First-principles data

Calculations on Ta3Si [P42/n] with r²SCAN yield a shear modulus of 96 GPa and a Young's modulus of 251 GPa.

With r²SCAN, we obtain for K2UOS3 [Pnma] a density of 3.90 g/cm³, an energy above competing phases of 45 meV/atom and a cohesive energy of 4.57 eV/atom.

Calculations on NdRh2Sn4 [Pnma] with r²SCAN (remark: 4f moments left out) yield a magnetic moment of 0.0 μB per atom.

With RPBE against the same mixture relaxed again, we obtain for AuSi [Cmcm] (compare: mixture) an energy in RPBE above the mixture of its competing phases of -60 meV per atom.